DFT results

| formula | space group | functional | average of the 9 shortest interatomic distances from the P site [angstrom] |
|---|---|---|---|
| Hf3P4Y4Zr | C2/m | DFT (r2SCAN) | 2.890 |